First-principles data

Cd3CoO4 (Pm-3m) was studied in PET-OMat-S (machine-learned potential) (remark: not the ground state), where its volume per atom equals 12.9 A^3/atom.
Ni6Cu2SnPb11 (Pm) was studied in SevenNet-0 (machine-learned potential), where its volume per atom equals 22.3 A^3/atom.
Within HSE12s, tetragonal Pt$_{4}$NiPd$_{3}$Au$_{4}$Ga$_{4}$ (I4mm) is found to have a volume per atom of 15.1 A^3/atom.
VZn2CdGa3 (C2/m) was studied in LDA, where its volume per atom equals 15.9 A^3/atom.